Al4AuMgGe2 in R-3m
functional: DFT-r2SCAN
electric field gradient Vzz at Au: -3.62 ×10²¹ V/m²
EFG asymmetry parameter η at the Au site: 0.00

SnAu2Cu2 in P4/mbm
functional: DFT-r2SCAN
electric field gradient Vzz at Au: 12.2 ×10²¹ V/m²
EFG asymmetry parameter η at the Au site: 0.27

Au2PdTe6 in P-31m
functional: r2SCAN+rVV10
electric field gradient Vzz at Au: 4.94 ×10²¹ V/m²
EFG asymmetry parameter η at the Au site: 0.00

InIr2Y2 in C2/c
functional: DFT-r2SCAN
electric field gradient Vzz at Ir: -18.2 ×10²¹ V/m²
EFG asymmetry parameter η at the Ir site: 0.75
magnitude of the Ir quadrupole coupling constant: 358 MHz
highest ν_NQR(Ir): 195 MHz

OsLa4Br4 in C2/c
functional: r2SCAN+rVV10
electric field gradient Vzz at Os: 11.2 ×10²¹ V/m²
EFG asymmetry parameter η at the Os site: 0.19
magnitude of the Os quadrupole coupling constant: 232 MHz
highest ν_NQR(Os): 117 MHz

InIrRhTi in I-4m2
functional: DFT-r2SCAN
electric field gradient Vzz at Rh: 1.90 ×10²¹ V/m²

PtSmGe2 in Immm
functional: DFT-r2SCAN
electric field gradient Vzz at Pt: 7.61 ×10²¹ V/m²
EFG asymmetry parameter η at the Pt site: 0.89

Ga2Pt2PdAc in P-3m1
functional: DFT-r2SCAN
electric field gradient Vzz at Pt: 12.3 ×10²¹ V/m²
EFG asymmetry parameter η at the Pt site: 0.00